DFT results

With HSE06 at r2SCAN's lattice, we obtain for Ga-site Li in beta-Ga2O3 [C2/m, monoclinic] (charge +1, at a 4-fold site of Ga, Cs symmetry, atom: the defect's Li, with 4 O as neighbours) (remark: the ground state's spin is unsure) a single-atom (Einstein) wavenumber (stiffest axis, with all other atoms held) of 566 cm-1.